BiSbTe3 in C2/m / PBEsol / electronic density of states near the Fermi level (within about 0.2 eV): 0.124 states/eV per atom
W2TiS2Se4 in P3m1, -1.2% uniaxial strain along [11-20] / rev-vdW-DF2 / calculated band gap: 0.0 eV
C18H12N4 in P-1 / HSE06+D3 (remark: doubtful) / directional harmonic mean hole mass ⟨1/mh*⟩⁻¹: 0.908 m0
Cd2Hg2S3Se in Pm, -2.25% biaxial strain in the (010) plane, other dimensions held / HSE06 / calculated band gap: 1.1 eV
Nb3Pt5 in P4/mmm / r2SCAN+rVV10 / electronic density of states near the Fermi level (within about 0.2 eV): 0.610 states/eV per atom
beta-lead monoxide, -1% uniaxial strain along [010] / rev-vdW-DF2 / median optical transition energy E_med: 4.636 eV / strain energy Es: 0.310 meV/atom / uniaxial stress (+ tensile, − compressive): -0.301 GPa
TiSnSSe3, 2D slab / PBEsol / E_form: -0.7 eV per atom
NbMoRuIr5 in Pmm2 / HSE06 / calculated band gap: 0.0 eV
Mg4SnS2Se3 in R-3m / PET-OMat-S (machine-learned potential) / Voigt–Reuss–Hill shear modulus: 35.87 GPa / aggregate Young's modulus Y (VRH): 90.14 GPa / second-order elastic constant C11: 106.2 GPa / second-order elastic constant C12: 38.52 GPa / second-order elastic constant C13: 39.37 GPa / second-order elastic constant C33: 108.4 GPa
SnTe3 in P4/nmm, started as P4/nmm / r2SCAN+rVV10 / electronic density of states near the Fermi level (within about 0.2 eV): 0.425 states/eV per atom
Sc5PdGa4 in P4/mmm / PBEsol / unit-cell edge length a: 3.323 Å / unit cell dimension c: 16.32 Å / crystallographic density Dx: 5.622 g cm⁻³ / average nearest-neighbor distance ⟨dNN⟩: 2.857 Å
Ir2NiSn in P4/mmm, on the lattice of Co2NiSn / LDA / total magnetic moment per atom: 0.0 Bohr magnetons per atom
VWS3Se in P3m1, at 2 GPa / PBEsol+DMFT / largest long-lived d-shell local moment in the paramagnetic state: 0.481 μB / largest instantaneous d-shell magnetic moment: 1.814 μB / mass enhancement m*/m: 1.466
MnCo2Pd in P3m1 / HSEsol / electronic density of states near the Fermi level (within about 0.2 eV): 0.285 states/eV per atom / electron spin polarization in an energy window around EF: -18.32 % / highest spin magnetic moment among all atomic sites: 3.960 μB
ordered Mg0.5Cd0.5Se0.5Te0.5 in R3m, +2% biaxial strain in the (10-10) plane, other dimensions held / HSE06 / calculated band gap: 1.6 eV
Ag2SnS2Te in Cmc21, +1% uniaxial strain along [100] / MACE-MPA-0 (machine-learned potential) / strain energy Es: 0.293 meV/atom / uniaxial stress (+ tensile, − compressive): 0.349 GPa